DFT results

optB88-vdW gives the neutral N_i defect in Hf3CuZn8 [Cm] (36-atom cell) an average DOS within approximately ±0.4 eV of the Fermi level of 0.515 states/eV per atom.

HSE06 predicts that Ru2TaNbC3 [P-1] has an average DOS within approximately ±0.4 eV of the Fermi level of 0.273 states/eV per atom and an E_mix (ref. Ru2Ta2C3 and Ru2Nb2C3, both C2/m) of -0.716 meV atom⁻¹.

rMS-RPBEl gives Zr substituting for Hf (next to 1 C and 4 N) in Hf8C3N4 [C2/m] (1 in 16) an average DOS within approximately ±0.4 eV of the Fermi level of 0.237 states/eV per atom.

PBEsol predicts that the neutral O_i defect in GeSi13C2 [Cm] (32-atom cell) has an average DOS within approximately ±0.4 eV of the Fermi level of 0.123 states/eV per atom.

WC predicts that Hf6InSb [Pm-3] has an average DOS within approximately ±0.4 eV of the Fermi level of 1.099 states/eV per atom.

PBEsol predicts that a neutral Pt-on-V antisite in V2Pt3 [I4/mmm] (25-atom cell) has an average DOS within approximately ±0.4 eV of the Fermi level of 0.874 states/eV per atom.

rVV10 gives TaMo3Se7Cl [Amm2] (close pair) an average DOS within approximately ±0.4 eV of the Fermi level of 0.543 states/eV per atom and a pair interaction energy (negative = attractive) of 0.331 eV.

r2SCAN gives the Si_Ge defect in Pd6Ge2As [P31m] (1 in 12) an average DOS within approximately ±0.4 eV of the Fermi level of 0.249 states/eV per atom.

TASK gives the neutral V_Se defect (site 1 of 2) in HfInSe2 [R3m] (28-atom cell) an average DOS within approximately ±0.4 eV of the Fermi level of 0.370 states/eV per atom.

r2SCAN+rVV10 predicts that the Sr_Ca defect in CaIrInGa2Al [Pmma] (1 in 4) has an average DOS within approximately ±0.4 eV of the Fermi level of 0.250 states/eV per atom.

SOGGA gives the P_As defect in YFe4As2 [P42/mnm] (1 in 8) an average DOS within approximately ±0.4 eV of the Fermi level of 0.944 states/eV per atom, a spin polarization around the Fermi energy of -34.44 %, a net spin magnetic moment per cell of 34.76 μB and a maximum site-projected spin moment of 2.302 μB.

HSE06 gives Nb2Mn2Ni2AlGa [P-4m2] an average DOS within approximately ±0.4 eV of the Fermi level of 0.527 states/eV per atom.

TASK gives the neutral V_As defect in CaCuAs [P-6m2] (24-atom cell) an average DOS within approximately ±0.4 eV of the Fermi level of 0.237 states/eV per atom.

r2SCAN predicts that the Mo_W defect in ScWCr4 [F-43m] (25% Mo) has an average DOS within approximately ±0.4 eV of the Fermi level of 0.649 states/eV per atom.

r2SCAN+D3(BJ) gives the neutral V_Te defect (site 3 of 4) in Zr2TaNbTe8 [P-3m1] (36-atom cell) an average DOS within approximately ±0.4 eV of the Fermi level of 0.541 states/eV per atom.

r2SCAN+SOC gives Ga substituting for Zn (4-fold site) in Ba2Zn3In2 [C2/m] (1 in 12) an average DOS within approximately ±0.4 eV of the Fermi level of 0.648 states/eV per atom.

r2SCAN predicts that a neutral Pd vacancy in TiPt9Pd2 [P4/mmm] (24-atom cell) has an average DOS within approximately ±0.4 eV of the Fermi level of 0.989 states/eV per atom.

HSE06 predicts that the Nb_Zr defect in ZrNi4P2 [P42/mnm] (1 in 4) (remark: doubtful: the average over energy may be far from the value at the Fermi level itself, and can even change the other way) has an average DOS within approximately ±0.4 eV of the Fermi level of 0.476 states/eV per atom.

r2SCAN+SOC gives Ca2Pd3Sb4 [I4/mmm] an average DOS within approximately ±0.4 eV of the Fermi level of 0.380 states/eV per atom.

LDA predicts that Hf2Si [I4/mcm] has an average DOS within approximately ±0.4 eV of the Fermi level of 0.480 states/eV per atom.

HSE06+D3(BJ) gives the Re_Ti defect in ZrTiSe4 [P2/m] (1 in 4) an average DOS within approximately ±0.4 eV of the Fermi level of 0.082 states/eV per atom, a spin polarization around the Fermi energy of -31.77 %, a net spin magnetic moment per cell of 2.985 μB and a maximum site-projected spin moment of 1.904 μB.

HSE06 gives CsUTiTe5 [Pmma] an average DOS within approximately ±0.4 eV of the Fermi level of 0.260 states/eV per atom, a spin polarization around the Fermi energy of 10.28 % and a maximum site-projected spin moment of 1.990 μB.

PBEsol predicts that Pd4Cu3InSn [Cm] has an average DOS within approximately ±0.4 eV of the Fermi level of 0.342 states/eV per atom, a largest normal-mode wavenumber at the simulation cell's Brillouin-zone center of 207.5 cm-1 and an E_mix (ref. Pd4Cu3Sn2 and Pd4Cu3In2, both C2/m) of -2.235 meV atom⁻¹.

MVS gives a neutral Co-on-Se antisite in Ti6CoSe2 [P31m] (27-atom cell) an average DOS within approximately ±0.4 eV of the Fermi level of 0.884 states/eV per atom.

PBEsol predicts that a neutral Ni vacancy in BaNiCu2 [R3m] (32-atom cell) has an average DOS within approximately ±0.4 eV of the Fermi level of 0.581 states/eV per atom.

vdW-DF-C09 gives a neutral Ti vacancy (site 2 of 2) in TiNbC [R3m] (24-atom cell) an average DOS within approximately ±0.4 eV of the Fermi level of 0.657 states/eV per atom.

r2SCAN gives the neutral Mg_Zn defect (3-fold site) in MgScZn3 [P21/m] (40-atom cell) an average DOS within approximately ±0.4 eV of the Fermi level of 0.471 states/eV per atom.

r2SCAN+SOC predicts that the Sn_Zr defect (site 1 of 2) in Zr4C2TeSe [P-6m2] (1 in 16) has an average DOS within approximately ±0.4 eV of the Fermi level of 0.286 states/eV per atom.

HSE06 predicts that LiNiH3 [R-3m] has an average DOS within approximately ±0.4 eV of the Fermi level of 0.112 states/eV per atom.

PBEsol predicts that the neutral V_O defect (next to 1 Ca and 3 In) in CaIn5O8 [F-43m] (56-atom cell) has an average DOS within approximately ±0.4 eV of the Fermi level of 0.100 states/eV per atom.

HSE06 predicts that Ta6Mo [I4/mmm] has an average DOS within approximately ±0.4 eV of the Fermi level of 0.948 states/eV per atom.

SOGGA predicts that the neutral Mg_Co defect in Mg2RuCoSb2 [C2/c] (24-atom cell) has an average DOS within approximately ±0.4 eV of the Fermi level of 0.568 states/eV per atom, a spin polarization around the Fermi energy of -0.65 %, a net spin magnetic moment per cell of 0.437 μB and a maximum site-projected spin moment of 0.254 μB.